Ge(110), with one F on each top Ge atom, etch step (*Ge)GeF3 + H(g) → *Ge• + GeHF3(g) (H• breaking the last Ge-Ge back bond; once the site has reacted with 2 F2), 1.36 nm² cell by RPBE//r2SCAN+rVV10 (remark: not checked against measurements) => binding energy of the reactant on the surface before reaction (negative if bound) 0.04 eV
SiCl2F(ads) → SiCl2(ads) + F(ads) on C54-TiSi2(131) (Si/Ti termination, a < b < c) by harmonic transition-state theory on RPBE//rev-vdW-DF2 (remark: no saddle, as the path falls straight to the products; further bonds break past the saddle) => log10 k_fwd (s⁻¹) at 200 °C 11.5, log10 k_fwd (s⁻¹) at 300 °C 11.8, log10 k_fwd (s⁻¹) at 400 °C 11.9, log10 of the reverse reaction rate per site in s⁻¹ at unit coverages and 300 °C 4.0